TiCu<sub>2</sub>Ga (110) (space group Fm-3m), d<sub>slab</sub> = 6.3 Å by HSE06 hybrid DFT → mean density of states in a window of roughly ±0.2 eV centred on E<sub>F</sub> 0.459 states/eV per atom
Zr<sub>5</sub>Te<sub>4</sub> (001) (space group I4/m), d<sub>slab</sub> = 5.7 Å by DFT-LDA → mean density of states in a window of roughly ±0.2 eV centred on E<sub>F</sub> 0.939 states/eV per atom
Zr3RuO (space group Cmcm) by HSE12 → mean density of states in a window of roughly ±0.2 eV centred on E<sub>F</sub> 0.319 states/eV per atom
ScAg<sub>8</sub> (space group I4/mmm) by TASK → mean density of states in a window of roughly ±0.2 eV centred on E<sub>F</sub> 0.397 states/eV per atom